1. Se-for-N substitution at a dangling-bond N back-bonded to two Si, near the Si3N4/Al0.25Ga0.75N interface on the polar faces, 3.3 Å into the amorphous Si3N4 from interface 1, the metal face, (0001), of Al0.25Ga0.75N against Si3N4: HSE06 hybrid DFT (remark: one site in one model; a metastable level; involves a charge at which the stack's own anions bond to each other; the carrier is trapped on other atoms nearby; this method missed its lab check) E_t − E_v (+2/+1), Al0.25Ga0.75N 1.10 eV, E_t − E_v (+2/0), Al0.25Ga0.75N 1.01 eV
2. an N vacancy near the interface of SiO2 on the polar faces of Al0.25Ga0.75N, 3.9 Å into the Al0.25Ga0.75N from interface 1, the metal face, (0001), of Al0.25Ga0.75N against SiO2, at a site bonded to 2 Al + 2 Ga: HISS (remark: one site in one model; includes a wider rearrangement of the stack; not converged with the cell's size; an unsure charge correction; the same calculation in HSE06 missed its lab check) E_t − E_v (+3/+1), Al0.25Ga0.75N 1.02 eV
3. nitrogen on the oxygen site near the Al2O3/Al0.25Ga0.75N(0001) interface, 1.0 Å into the amorphous Al2O3 from interface 1, the Ga face, (0001), of Al0.25Ga0.75N against Al2O3, at a site bonded to 2 Al + 1 Ga: TASK (remark: one site in one model; a metastable level in HSE06; the glass itself may hold the carrier; includes a wider rearrangement of the stack; not converged with the cell's size; the same calculation in HSE06 missed its lab check) E_t − E_v (+2/+1), Al0.25Ga0.75N 0.84 eV